compound & symmetry & theory & formation energy [eV/atom] \\
\hline
ZnHgIn2F10 & P-1 & HSE & -2.32 \\
rhombohedral Ta2V3W & R-3m & OFR2 & -0.16 \\
Ba2AlTaO6 & Fm-3m & LDA & -3.42 \\
tetragonal Cu2Hf2TaZr3 & I4mm & PET-OMat-S (machine-learned potential) & -0.04 \\
monoclinic Br4In2KNa & P2/m & PET-OMAD-S (machine-learned potential) & -1.19 \\
orthorhombic CoW & Pmma & PET-OMat-S (machine-learned potential) & 0.05 \\
monoclinic As2BGa2InP2 & Cm & MS1 & -0.15 \\
PtCu2Al & I-4m2 & r²SCAN & -0.51 \\